Relaxed structures from a DFT study of interstitial H in amorphous In-Hf-Zn oxide (In:Hf:Zn = 3:1:2)

They can include metastable forms and reference structures, such as a clean host or a free molecule. Learned potentials proposed many of the starting structures, and made any amorphous part.

A periodic cell (HHf10In30O85Zn20, charge +1), relaxed in r2SCAN:
146
Lattice="12.2729 0 0 0 12.2729 0 0 0 12.2729" pbc="T T T"
Zn 5.715 12.209 0.029
O 8.322 4.075 0.074
O 6.066 1.966 0.202
Hf 8.746 10.666 0.159
Zn 8.097 1.926 0.503
In 6.432 4.87 0.57
In 1.992 0.628 0.815
O 12.113 9.986 0.822
Zn 10.205 6.927 0.902
O 3.248 2.351 0.969
Zn 2.919 4.376 1.036
O 2.141 7.853 1.01
O 9.559 8.752 1.17
Zn 1.792 9.701 1.196
O 10.556 2.564 1.251
Zn 4.322 7.452 1.351
O 5.107 9.282 1.518
O 6.338 6.698 1.59
O 9.86 11.645 1.653
O 4.785 4.287 1.785
In 7.551 8.399 1.827
O 5.071 0.02 1.939
In 12.239 3.709 1.941
Zn 9.252 3.986 1.907
O 10.71 5.354 1.934
O 7.478 10.659 1.946
Zn 11.148 0.804 2.044
O 0.679 1.531 2.139
In 5.123 2.156 2.051
O 2.282 11.253 2.124
O 1.599 4.886 2.389
O 7.993 1.58 2.46
In 10.947 9.665 2.512
O 7.455 4.305 2.753
In 1.423 6.939 2.769
Hf 5.55 10.632 2.895
O 3.6 6.713 2.995
O 11.713 7.787 3.152
O 8.727 7.083 3.305
Hf 8.548 12.096 3.295
Zn 4.058 4.857 3.489
Zn 1.571 1.996 3.741
In 6.946 6.186 3.681
O 6.351 8.513 3.794
O 10.484 0.562 3.95
In 10.505 6.051 3.949
O 5.704 2.398 4.022
O 9.436 10.173 3.997
O 0.049 3.243 4.105
O 3.048 3.354 4.24
O 12.232 10.226 4.243
In 2.042 10.728 4.154
Hf 7.692 2.9 4.296
O 9.59 3.841 4.307
O 1.976 8.475 4.328
O 6.948 11.263 4.338
O 4.141 10.174 4.363
In 4.184 7.943 4.542
O 2.43 0.594 4.745
O 0.449 6.142 4.726
O 5.266 5.81 4.793
O 8.261 1.121 5.163
In 10.822 2.3 5.217
In 7.844 9.258 5.17
In 4.154 1.835 5.261
In 1.464 4.451 5.261
Hf 0.095 8.226 5.335
In 10.757 11.197 5.433
O 10.538 7.249 5.715
O 7.231 3.858 6.046
O 5.065 0.228 6.239
O 7.564 7.431 6.251
In 7.199 11.972 6.409
O 11.663 0.543 6.475
O 1.238 2.76 6.497
In 5.273 4.718 6.542
In 4.241 10.427 6.526
O 2.078 10.783 6.475
O 4.258 8.142 6.631
O 8.969 10.7 6.596
In 1.475 0.598 6.682
O 3.024 5.195 6.671
O 6.329 9.971 6.708
O 11.528 9.736 6.82
O 1.064 7.844 7.016
O 4.463 2.859 7.107
O 10.277 2.864 7.217
In 9.262 6.952 7.291
Zn 6.142 8.088 7.431
Zn 8.511 3.728 7.481
In 2.779 7.036 7.763
In 2.486 3.495 8.028
In 1.017 9.699 8.128
In 4.765 0.903 8.241
O 2.661 1.232 8.249
Zn 10.928 1.234 8.165
Zn 11.283 4.082 8.428
O 9.517 5.278 8.425
O 5.835 5.414 8.357
In 10.043 10.1 8.368
O 4.273 11.102 8.505
O 6.862 12.202 8.504
O 0.773 4.699 8.637
O 9.296 8.244 8.943
O 9.722 12.169 8.959
Zn 6.029 10.436 9.203
O 6.191 8.446 9.335
O 2.585 8.761 9.252
O 8.029 3.262 9.368
Zn 6.165 3.838 9.477
O 1.078 11.412 9.489
O 12.042 1.869 9.577
O 3.137 6.231 9.604
O 11.716 9.364 9.619
O 5.583 1.964 9.788
Zn 1.543 1.125 9.891
In 7.765 1.147 9.94
H 9.956 11.993 9.906
O 2.533 3.258 10.133
In 5.209 6.424 10.113
Zn 11.103 7.63 10.213
In 3.109 10.819 10.213
Zn 7.921 7.919 10.359
O 10.885 4.091 10.513
Hf 8.999 4.896 10.561
Hf 1.096 4.739 10.68
O 7.296 6.086 10.687
O 0.506 6.768 10.657
O 5.087 10.876 11.023
Hf 2.311 7.592 11.132
O 10.163 10.81 11.074
O 2.969 0.539 11.194
O 5.225 4.442 11.153
Hf 12.182 10.729 11.233
O 9.335 1.672 11.258
In 4.167 2.521 11.282
O 9.86 6.638 11.294
Hf 11.25 2.222 11.427
O 1.845 9.73 11.483
O 4.401 7.652 11.632
O 7.563 12.045 11.619
Zn 5.537 9.224 11.842
O 0.065 0.413 11.905
O 2.41 5.573 11.929
O 7.499 9.067 11.903
O 0.524 3.432 12.143

A periodic cell (HHf10In30O85Zn20, charge +1), relaxed in HSE06:
146
Lattice="12.2729 0 0 0 12.2729 0 0 0 12.2729" pbc="T T T"
Zn 5.716 12.191 0.036
O 8.306 4.089 0.088
O 6.056 1.951 0.203
Hf 8.75 10.665 0.17
Zn 8.088 1.936 0.51
In 6.422 4.859 0.59
In 1.976 0.634 0.813
O 12.101 9.975 0.819
Zn 10.197 6.919 0.872
O 3.25 2.342 0.956
Zn 2.918 4.376 1.04
O 2.164 7.857 1.024
O 10.559 2.575 1.248
O 9.551 8.74 1.193
Zn 1.773 9.706 1.19
Zn 4.317 7.468 1.358
O 5.143 9.276 1.518
O 6.353 6.691 1.593
O 9.864 11.646 1.666
O 4.782 4.272 1.79
In 7.544 8.401 1.831
O 5.078 0.006 1.946
In 12.231 3.719 1.934
Zn 9.248 3.986 1.941
In 5.11 2.138 2.039
O 10.698 5.366 1.953
O 7.487 10.654 1.954
Zn 11.143 0.823 2.06
O 0.681 1.555 2.135
O 2.256 11.264 2.123
O 1.579 4.899 2.36
O 8.002 1.578 2.468
In 10.947 9.663 2.512
O 7.439 4.306 2.771
In 1.444 6.94 2.775
Hf 5.562 10.623 2.904
O 3.614 6.718 3.018
O 11.731 7.8 3.159
O 8.711 7.09 3.335
Hf 8.553 12.091 3.305
Zn 4.085 4.857 3.5
Zn 1.57 2.022 3.742
In 6.94 6.183 3.67
O 6.349 8.517 3.802
In 10.511 6.106 3.931
O 10.478 0.568 3.967
O 5.682 2.38 4.001
O 9.448 10.173 4.001
O 0.043 3.26 4.108
O 12.24 10.233 4.239
In 2.046 10.741 4.151
Hf 7.676 2.884 4.3
O 3.043 3.376 4.253
O 9.571 3.798 4.295
O 1.987 8.493 4.318
O 6.955 11.249 4.34
O 4.139 10.181 4.363
In 4.187 7.959 4.547
O 2.431 0.61 4.743
O 0.491 6.156 4.715
O 5.289 5.804 4.809
O 8.233 1.105 5.163
In 10.823 2.309 5.212
In 7.843 9.271 5.168
In 4.15 1.84 5.255
In 1.465 4.459 5.27
Hf 0.122 8.229 5.328
In 10.768 11.195 5.428
O 10.575 7.217 5.726
O 7.215 3.833 6.054
O 5.061 0.24 6.242
O 7.593 7.475 6.274
In 7.197 11.97 6.413
O 11.678 0.536 6.465
O 1.243 2.771 6.489
In 5.268 4.71 6.549
In 4.238 10.447 6.525
O 2.085 10.799 6.47
O 4.261 8.154 6.625
O 8.974 10.699 6.582
In 1.478 0.609 6.667
O 3.018 5.2 6.688
O 6.317 9.994 6.7
O 11.542 9.736 6.81
O 1.09 7.862 7.014
O 4.444 2.859 7.092
O 10.279 2.842 7.209
In 9.279 6.944 7.282
Zn 6.15 8.12 7.432
Zn 8.513 3.707 7.483
In 2.794 7.05 7.759
In 2.476 3.495 8.022
In 1.022 9.704 8.129
In 4.75 0.911 8.232
O 2.647 1.237 8.238
Zn 10.926 1.206 8.159
In 10.054 10.08 8.337
Zn 11.271 4.057 8.448
O 9.499 5.271 8.411
O 5.798 5.394 8.366
O 4.264 11.12 8.505
O 6.867 12.222 8.498
O 0.767 4.68 8.65
O 9.315 8.237 8.922
O 9.744 12.12 8.953
Zn 6.016 10.458 9.21
O 6.197 8.466 9.336
O 2.583 8.778 9.252
O 8.01 3.248 9.371
Zn 6.15 3.826 9.486
O 1.085 11.4 9.491
O 12.029 1.855 9.581
O 3.145 6.261 9.598
O 11.713 9.371 9.612
O 5.56 1.95 9.787
Zn 1.534 1.111 9.885
H 9.955 11.94 9.902
In 7.749 1.141 9.953
O 2.557 3.269 10.123
In 5.207 6.407 10.123
Zn 11.12 7.62 10.197
In 3.105 10.822 10.215
Zn 7.921 7.924 10.338
O 10.835 4.059 10.497
Hf 8.974 4.89 10.552
Hf 1.128 4.745 10.678
O 7.29 6.09 10.659
O 0.523 6.766 10.666
O 5.07 10.864 11.027
Hf 2.324 7.6 11.131
O 10.168 10.814 11.094
O 2.956 0.537 11.2
O 5.233 4.434 11.171
Hf 12.182 10.728 11.23
O 9.318 1.662 11.26
In 4.163 2.511 11.279
O 9.864 6.624 11.273
Hf 11.233 2.224 11.424
O 1.845 9.73 11.483
O 4.411 7.646 11.628
O 7.559 12.027 11.613
Zn 5.556 9.213 11.831
O 0.069 0.414 11.905
O 2.44 5.577 11.918
O 7.518 9.062 11.907
O 0.5 3.458 12.125

A periodic cell (Hf10In30O85Zn20), relaxed in r2SCAN:
145
Lattice="12.2729 0 0 0 12.2729 0 0 0 12.2729" pbc="T T T"
O 8.336 4.095 0.097
O 6.054 1.989 0.242
Hf 8.757 10.653 0.154
Zn 8.057 1.92 0.485
In 6.441 4.845 0.626
In 1.979 0.622 0.827
O 12.095 9.98 0.825
Zn 10.204 6.923 0.909
O 3.23 2.356 0.98
Zn 2.911 4.389 1.044
O 2.146 7.85 1.023
O 9.55 8.736 1.202
Zn 1.773 9.698 1.196
O 10.584 2.578 1.28
Zn 4.325 7.445 1.367
O 5.114 9.272 1.542
O 6.343 6.691 1.619
O 9.863 11.639 1.645
O 4.765 4.287 1.812
O 5.062 0.015 1.924
Zn 9.263 3.964 1.931
In 7.542 8.402 1.85
In 12.247 3.717 1.965
O 10.71 5.366 1.957
O 7.476 10.656 1.954
Zn 11.139 0.81 2.051
In 5.089 2.148 2.072
O 2.264 11.245 2.135
O 0.682 1.52 2.165
O 1.602 4.902 2.406
O 8.004 1.578 2.467
In 10.944 9.673 2.529
O 7.444 4.304 2.764
In 1.426 6.954 2.795
Hf 5.553 10.647 2.9
O 3.605 6.722 3.021
O 11.717 7.802 3.179
Hf 8.549 12.088 3.302
O 8.725 7.094 3.36
Zn 4.058 4.865 3.517
In 6.952 6.18 3.712
Zn 1.581 2.001 3.757
O 6.351 8.508 3.821
O 10.477 0.551 3.954
O 5.705 2.385 4.031
In 10.51 6.065 3.969
O 9.437 10.178 3.998
O 0.063 3.25 4.125
In 2.035 10.732 4.168
Hf 7.694 2.884 4.302
O 3.053 3.356 4.254
O 9.592 3.822 4.278
O 1.975 8.486 4.345
O 12.222 10.235 4.276
O 6.943 11.271 4.346
O 4.141 10.186 4.368
In 4.195 7.96 4.557
O 0.45 6.15 4.746
O 2.447 0.597 4.753
O 5.271 5.806 4.821
O 8.265 1.114 5.179
In 10.825 2.295 5.211
In 7.853 9.247 5.189
In 4.163 1.837 5.287
In 1.473 4.463 5.284
Hf 0.086 8.25 5.362
In 10.733 11.194 5.485
O 10.545 7.261 5.738
O 7.253 3.858 6.048
O 5.081 0.233 6.264
O 7.57 7.425 6.291
O 11.691 0.571 6.44
In 7.229 11.954 6.447
O 1.273 2.773 6.513
In 4.241 10.446 6.535
O 2.081 10.79 6.482
In 5.302 4.72 6.575
O 4.259 8.147 6.643
O 8.944 10.625 6.592
In 1.487 0.609 6.691
O 3.04 5.207 6.688
O 6.311 9.97 6.71
O 11.513 9.756 6.872
O 1.07 7.851 7.026
O 4.473 2.865 7.114
O 10.317 2.922 7.194
In 9.289 7.032 7.345
Zn 6.144 8.107 7.447
Zn 8.533 3.747 7.497
In 2.785 7.046 7.778
In 2.51 3.505 8.048
In 1.01 9.708 8.137
Zn 10.942 1.253 8.158
In 4.787 0.901 8.273
O 2.673 1.233 8.258
Zn 11.3 4.117 8.415
O 5.874 5.345 8.406
O 9.529 5.316 8.442
In 10.028 10.253 8.524
O 4.256 11.098 8.523
O 6.83 12.186 8.535
O 0.791 4.728 8.636
O 9.655 0.012 8.752
O 9.304 8.326 8.983
Zn 6.009 10.435 9.229
O 2.583 8.765 9.263
O 8.095 3.21 9.376
O 6.186 8.446 9.352
Zn 6.224 3.76 9.532
O 1.065 11.424 9.501
O 12.068 1.908 9.575
O 3.175 6.246 9.611
O 11.76 9.349 9.631
In 8.101 0.973 9.842
O 5.513 1.975 9.824
Zn 1.547 1.129 9.889
O 2.513 3.276 10.148
In 5.242 6.396 10.132
Zn 11.102 7.649 10.228
In 3.094 10.825 10.23
Zn 7.932 7.933 10.369
O 10.936 4.123 10.527
Hf 9.018 4.885 10.571
Hf 1.057 4.74 10.687
O 7.34 6.092 10.673
O 0.514 6.775 10.658
O 10.129 10.68 11.031
O 5.077 10.878 11.046
Hf 2.32 7.587 11.135
O 2.946 0.537 11.213
O 5.257 4.45 11.191
Hf 12.146 10.723 11.229
O 9.373 1.711 11.336
In 4.146 2.545 11.295
O 9.882 6.634 11.305
Hf 11.284 2.217 11.434
O 1.83 9.728 11.491
O 7.598 12.056 11.618
O 4.411 7.637 11.65
O 0.042 0.406 11.921
O 2.393 5.569 11.928
O 7.488 9.062 11.925
Zn 5.528 9.225 11.862
O 0.543 3.425 12.174
Zn 5.739 12.256 12.256

A periodic cell (HHf10In30O85Zn20, charge -1), relaxed in r2SCAN:
146
Lattice="12.2729 0 0 0 12.2729 0 0 0 12.2729" pbc="T T T"
O 8.461 4.403 0.101
Hf 8.748 10.552 0.213
O 6.448 2.472 0.309
Zn 8.245 1.667 0.523
In 6.461 4.786 0.646
In 1.927 0.601 0.787
O 12.11 10.012 0.798
O 3.244 2.325 0.94
Zn 10.129 6.882 0.893
Zn 2.879 4.418 1.028
O 2.146 7.838 0.975
Zn 1.794 9.698 1.116
O 10.511 2.514 1.202
O 9.532 8.746 1.225
Zn 4.324 7.386 1.339
O 5.064 9.264 1.545
O 5.168 0.084 1.647
O 6.302 6.661 1.621
O 9.854 11.617 1.641
O 4.711 4.306 1.78
In 5.162 2.185 1.948
In 12.222 3.678 1.906
Zn 9.239 3.985 1.866
O 10.752 5.335 1.922
In 7.512 8.361 1.861
Zn 11.144 0.777 2.004
O 7.478 10.612 1.99
O 0.671 1.509 2.144
O 2.329 11.238 2.073
O 1.578 4.867 2.408
O 8.054 1.547 2.487
In 10.969 9.661 2.509
In 1.424 6.941 2.735
O 7.41 4.29 2.758
Hf 5.542 10.737 2.765
O 3.592 6.713 3.012
O 11.732 7.794 3.134
O 8.748 6.989 3.21
Hf 8.577 12.066 3.318
Zn 4.075 4.865 3.515
In 6.965 6.19 3.734
Zn 1.548 1.981 3.765
O 6.372 8.505 3.809
O 10.523 0.527 3.915
O 5.703 2.295 3.947
In 10.534 6.039 3.924
O 9.447 10.156 3.995
O 0.018 3.23 4.089
In 2.069 10.745 4.123
O 3.059 3.341 4.222
O 12.259 10.243 4.222
Hf 7.677 2.883 4.256
O 9.57 3.839 4.253
O 1.995 8.523 4.252
O 4.186 10.288 4.299
O 6.903 11.336 4.317
In 4.203 8.054 4.455
O 2.475 0.597 4.719
O 0.469 6.152 4.686
O 5.289 5.76 4.798
O 8.355 1.142 5.124
In 10.757 2.28 5.186
In 1.466 4.454 5.206
In 7.793 9.344 5.216
In 4.176 1.885 5.281
Hf 0.136 8.217 5.323
In 10.788 11.191 5.435
O 10.576 7.227 5.683
O 7.173 3.724 6.059
O 7.583 7.458 6.197
O 5.089 0.305 6.276
O 11.738 0.572 6.383
O 1.279 2.739 6.435
In 7.242 12.077 6.408
O 4.251 8.324 6.508
In 4.305 10.523 6.521
O 8.97 10.74 6.539
O 2.13 10.8 6.476
In 5.345 4.725 6.596
O 2.98 5.18 6.606
In 1.539 0.594 6.675
O 11.549 9.685 6.777
O 6.381 10.069 6.777
O 1.201 7.827 6.944
O 10.144 2.826 7.201
O 4.484 2.917 7.189
In 9.267 6.967 7.251
Zn 6.098 7.99 7.449
Zn 8.151 2.947 7.602
In 2.999 7.044 7.709
In 2.424 3.557 7.98
O 5.353 6.182 7.976
O 7.208 1.127 8.087
Zn 10.994 1.244 8.088
In 1.046 9.639 8.086
O 2.73 1.254 8.242
In 4.905 1.048 8.297
Zn 11.147 4.143 8.305
In 10.052 10.126 8.368
O 4.445 11.216 8.532
O 0.658 4.681 8.565
O 9.774 5.528 8.557
O 9.961 12.116 8.787
O 9.24 8.305 8.879
O 2.671 8.772 9.203
Zn 6.026 10.297 9.279
H 7.531 10.943 9.349
O 7.95 3.582 9.424
O 6.125 8.389 9.383
O 1.074 11.393 9.411
O 12.046 1.919 9.538
O 3.046 6.191 9.59
O 11.744 9.341 9.557
In 8.28 0.394 9.834
Zn 1.489 1.082 9.793
O 2.35 3.298 10.048
In 5.192 6.237 10.069
Zn 11.036 7.635 10.114
In 3.092 10.809 10.137
O 5.39 1.456 10.304
Zn 7.877 7.958 10.322
Hf 8.993 5.031 10.49
Zn 6.615 2.999 10.588
O 10.936 4.162 10.57
Hf 0.879 4.754 10.613
O 7.247 6.12 10.582
O 0.445 6.792 10.614
O 9.296 1.713 11.13
O 5.192 4.324 11.109
Hf 2.292 7.534 11.085
O 10.091 10.642 11.08
O 4.985 10.738 11.059
O 2.827 0.517 11.172
In 3.847 2.589 11.214
Hf 12.115 10.707 11.173
O 9.787 6.819 11.29
Hf 11.226 2.224 11.364
O 1.791 9.7 11.406
O 4.378 7.5 11.629
Zn 5.484 9.09 11.831
O 7.598 12.108 11.822
Zn 5.641 0.034 11.947
O 12.243 0.388 11.875
O 2.258 5.521 11.902
O 7.442 9.027 11.956
O 0.53 3.353 12.139

A periodic cell (HHf10In30O85Zn20, charge -1), relaxed in HSE06:
146
Lattice="12.2729 0 0 0 12.2729 0 0 0 12.2729" pbc="T T T"
O 8.432 4.425 0.09
Hf 8.754 10.542 0.23
O 6.436 2.458 0.313
Zn 8.221 1.626 0.522
In 6.445 4.767 0.661
In 1.914 0.609 0.786
O 12.096 9.996 0.799
O 3.249 2.321 0.92
Zn 10.129 6.882 0.874
Zn 2.867 4.419 1.022
O 2.163 7.832 0.987
Zn 1.776 9.694 1.112
O 10.515 2.527 1.205
O 9.522 8.736 1.25
Zn 4.321 7.398 1.346
O 6.312 6.654 1.619
O 5.083 9.263 1.55
O 5.168 0.077 1.653
O 9.857 11.616 1.657
O 4.701 4.298 1.781
In 5.149 2.175 1.939
In 12.212 3.688 1.91
Zn 9.228 3.988 1.852
O 10.736 5.342 1.939
In 7.504 8.361 1.874
Zn 11.136 0.797 2.026
O 7.484 10.605 1.999
O 0.675 1.529 2.144
O 2.296 11.247 2.071
O 1.56 4.882 2.381
O 8.062 1.534 2.493
In 10.968 9.659 2.514
In 1.44 6.943 2.743
O 7.407 4.278 2.756
Hf 5.551 10.735 2.772
O 3.605 6.723 3.039
O 11.742 7.8 3.14
O 8.727 6.991 3.243
Hf 8.581 12.058 3.334
Zn 4.087 4.864 3.522
In 6.949 6.171 3.703
Zn 1.55 2.008 3.766
O 6.366 8.507 3.818
O 10.516 0.537 3.938
O 5.685 2.288 3.928
In 10.53 6.078 3.913
O 9.455 10.156 4.004
O 0.014 3.249 4.096
In 2.068 10.761 4.119
O 3.05 3.359 4.24
O 1.999 8.544 4.241
O 12.262 10.25 4.22
Hf 7.673 2.867 4.255
O 9.552 3.808 4.263
O 4.18 10.299 4.296
O 6.903 11.32 4.319
In 4.199 8.083 4.454
O 2.478 0.612 4.717
O 0.505 6.164 4.676
O 5.319 5.723 4.804
O 8.323 1.122 5.122
In 10.764 2.291 5.189
In 1.464 4.464 5.225
In 7.784 9.356 5.221
In 4.178 1.892 5.275
Hf 0.155 8.22 5.316
In 10.796 11.191 5.435
O 10.606 7.201 5.69
O 7.161 3.691 6.066
O 7.614 7.504 6.228
O 5.083 0.316 6.278
O 11.754 0.564 6.379
O 1.276 2.748 6.432
In 7.236 12.075 6.416
O 4.254 8.33 6.5
In 4.301 10.535 6.523
O 8.974 10.746 6.531
O 2.136 10.814 6.469
In 5.356 4.713 6.605
O 2.967 5.183 6.628
In 1.546 0.604 6.66
O 11.558 9.688 6.772
O 6.371 10.094 6.775
O 1.219 7.847 6.94
O 10.152 2.803 7.198
O 4.474 2.917 7.176
In 9.289 6.974 7.247
Zn 6.101 7.983 7.449
Zn 8.153 2.926 7.606
In 3.004 7.054 7.702
In 2.414 3.554 7.976
O 5.364 6.169 7.971
O 7.208 1.098 8.105
Zn 11.003 1.225 8.088
In 1.05 9.647 8.086
O 2.717 1.262 8.231
In 4.892 1.051 8.29
Zn 11.133 4.132 8.323
In 10.063 10.12 8.346
O 9.76 5.524 8.539
O 4.428 11.23 8.53
O 0.654 4.666 8.572
O 9.972 12.094 8.793
O 9.264 8.309 8.867
O 2.665 8.791 9.199
Zn 6.009 10.305 9.269
O 7.955 3.567 9.428
O 6.125 8.4 9.376
H 7.548 10.927 9.354
O 1.082 11.383 9.417
O 12.043 1.905 9.55
O 3.079 6.23 9.579
O 11.745 9.354 9.552
In 8.298 0.364 9.837
Zn 1.489 1.069 9.792
O 2.364 3.312 10.04
In 5.202 6.242 10.062
Zn 11.052 7.635 10.105
In 3.085 10.806 10.142
O 5.365 1.475 10.287
Zn 7.878 7.975 10.3
Hf 8.981 5.036 10.473
O 7.258 6.132 10.52
Zn 6.607 3.003 10.588
O 10.922 4.144 10.554
Hf 0.875 4.748 10.611
O 0.459 6.786 10.607
O 9.294 1.686 11.137
O 5.201 4.336 11.122
Hf 2.306 7.529 11.08
O 10.095 10.637 11.103
O 4.974 10.732 11.053
O 2.818 0.513 11.181
In 3.843 2.595 11.204
Hf 12.116 10.704 11.175
O 9.806 6.806 11.278
Hf 11.217 2.221 11.369
O 1.787 9.694 11.409
O 4.388 7.499 11.629
Zn 5.495 9.091 11.83
O 7.595 12.088 11.82
Zn 5.635 0.022 11.946
O 12.245 0.386 11.883
O 2.27 5.518 11.876
O 7.454 9.019 11.964
O 0.51 3.368 12.139

A periodic cell (HHf10In30O85Zn20, charge +1), relaxed in r2SCAN:
146
Lattice="12.2729 0 0 0 12.2729 0 0 0 12.2729" pbc="T T T"
O 8.306 4.161 0.06
Hf 8.751 10.602 0.107
O 6.362 2.102 0.233
Zn 8.32 1.981 0.599
In 6.426 4.824 0.747
In 1.94 0.592 0.853
O 12.157 10.014 0.892
O 3.228 2.325 1.01
Zn 10.168 6.95 0.955
O 2.21 7.857 0.999
Zn 2.905 4.395 1.125
O 9.558 8.777 1.199
Zn 1.847 9.701 1.204
O 10.505 2.598 1.252
Zn 4.334 7.459 1.308
O 5.123 9.283 1.412
O 6.296 6.697 1.609
O 9.839 11.644 1.612
O 5.105 0.065 1.684
In 7.502 8.41 1.789
In 12.206 3.737 1.923
O 4.752 4.242 1.857
O 7.477 10.679 1.888
Zn 11.116 0.816 2.016
In 5.177 2.132 1.999
Zn 9.242 4.052 1.978
O 10.708 5.376 1.954
O 0.638 1.552 2.135
O 2.341 11.252 2.133
O 1.551 4.915 2.415
O 8.018 1.64 2.52
In 10.923 9.683 2.548
Hf 5.498 10.711 2.722
O 7.42 4.357 2.765
In 1.424 6.974 2.751
O 3.608 6.726 2.992
O 11.706 7.807 3.136
O 8.729 7.084 3.258
Hf 8.539 12.113 3.259
Zn 4.092 4.898 3.554
Zn 1.514 2.03 3.749
In 6.943 6.265 3.744
O 6.322 8.52 3.737
O 10.46 0.551 3.927
O 5.681 2.387 4.008
In 10.508 6.096 3.961
O 12.264 3.279 4.09
O 9.383 10.195 4.073
O 3.011 3.406 4.218
In 2.034 10.76 4.155
O 6.863 11.371 4.216
Hf 7.639 2.953 4.329
O 9.541 3.889 4.302
O 1.964 8.523 4.268
O 12.211 10.222 4.284
O 4.15 10.261 4.269
In 4.166 8.038 4.481
O 2.424 0.639 4.703
O 0.448 6.195 4.716
O 5.28 5.828 4.837
In 7.719 9.323 5.13
O 8.249 1.205 5.154
In 10.757 2.312 5.185
In 1.435 4.496 5.224
In 4.103 1.967 5.283
Hf 0.126 8.226 5.361
In 10.778 11.207 5.47
O 10.569 7.258 5.738
O 7.175 3.893 6.121
O 4.954 0.338 6.231
O 7.576 7.532 6.256
In 7.035 12.12 6.262
O 11.703 0.6 6.382
O 1.238 2.789 6.44
O 2.061 10.815 6.444
O 4.211 8.331 6.533
In 4.235 10.506 6.484
In 1.496 0.627 6.637
O 2.976 5.213 6.633
O 6.34 10.081 6.599
O 8.934 11.03 6.572
In 5.283 4.818 6.656
O 11.477 9.767 6.939
O 1.184 7.865 6.981
O 10.215 2.847 7.209
O 4.474 2.953 7.196
In 9.261 7.006 7.295
H 9.127 11.595 7.397
Zn 6.079 8.121 7.505
Zn 8.429 3.653 7.572
In 2.974 7.057 7.758
In 2.398 3.568 7.988
Zn 10.975 1.215 8.091
O 5.294 6.293 8.075
In 1.085 9.661 8.117
O 2.626 1.285 8.226
In 4.752 1.012 8.278
O 6.853 0.158 8.388
Zn 11.2 4.079 8.414
O 9.407 5.268 8.399
O 4.277 11.187 8.469
O 0.663 4.732 8.631
In 10.254 10.085 8.748
O 9.746 12.111 8.654
O 9.414 8.203 9.001
Zn 6.094 10.678 9.198
O 2.678 8.736 9.267
O 6.384 8.805 9.305
O 12.009 1.845 9.549
O 8.024 3.087 9.46
O 1.058 11.363 9.463
O 2.925 6.116 9.624
O 11.925 9.217 9.725
In 8.277 0.834 9.783
Zn 1.466 1.041 9.806
O 2.406 3.295 10.058
In 5.073 6.081 10.143
O 5.287 1.574 10.176
In 3.13 10.821 10.185
Zn 11.089 7.567 10.286
Zn 7.839 7.924 10.267
O 7.217 6.053 10.431
O 10.809 4.058 10.479
Hf 8.961 4.956 10.533
Zn 6.526 3.017 10.622
Hf 1.091 4.816 10.661
O 0.485 6.779 10.828
O 10.192 10.584 11.002
O 5.048 10.884 11.013
Hf 2.337 7.593 11.134
O 2.787 0.517 11.204
In 3.808 2.504 11.281
O 5.204 4.292 11.264
Hf 12.22 10.691 11.282
O 9.424 1.547 11.356
Hf 11.294 2.23 11.4
O 9.802 6.615 11.352
O 7.592 11.857 11.36
O 4.446 7.561 11.534
O 1.88 9.735 11.492
Zn 5.565 9.176 11.658
O 0.011 0.388 11.925
O 7.514 8.983 11.926
Zn 5.78 0.134 11.975
O 2.472 5.535 11.958
O 0.515 3.475 12.132
